First-principles data

Task: estimate the r2SCAN result for intermetallic V3Ru2 (#123) (remark: doubtful: it includes the strain energy of another functional's geometry).
Answer: formation energy -0.3 eV/atom

Q: What does HSE06 give for the thallium lithium mercury telluride TlLiHgTe2 (#119)?
A: The formation energy is -0.5 eV/atom.

Q: What does LDA give for intermetallic UPt2Al3 (#191) (remark: not the ground state)?
A: The formation energy is -0.7 eV/atom.

Q: What does HSE06+D3(BJ) give for Ge5SSe5Te4 (#156) (remark: doubtful: it includes the strain energy of another functional's geometry)?
A: The formation energy is -0.1 eV/atom.

Q: What does vdW-DF-C09 give for La2C2As4ClF (#6) (remark: doubtful: it includes the strain energy of another functional's geometry)?
A: The formation energy is -0.6 eV/atom.

Q: What does r2SCAN give for intermetallic PdNi6Co3Sn2 (#164)?
A: The formation energy is 0.0 eV/atom.

Q: What does rVV10 give for Mn3Al2Ge (Cmmm)?
A: The formation energy is -0.2 eV/atom.

In experiments on MgGa2 (phase not stated), the formation enthalpy is -34.2 kJ/mol (referred to solid Mg and solid Ga).
Q: What does WC give for MgGa2 (I4/mmm)?
A: The formation energy is -0.1 eV/atom.

Task: estimate the PBEsol result for CdSn3TeSe3 (#38).
Answer: formation energy -0.4 eV/atom

Q: What does rev-vdW-DF2 give for the strontium vanadium iodide SrVI4 (#10)?
A: The formation energy is -1.3 eV/atom.

Task: estimate the PBEsol result for the yttrium lutetium copper telluride YLuCu2Te4 (#10).
Answer: formation energy -0.9 eV/atom

Task: estimate the SCAN+rVV10 result for the molybdenum manganese boride MoMn2B4 (#71) (remark: doubtful: it includes the strain energy of another functional's geometry).
Answer: formation energy -0.4 eV/atom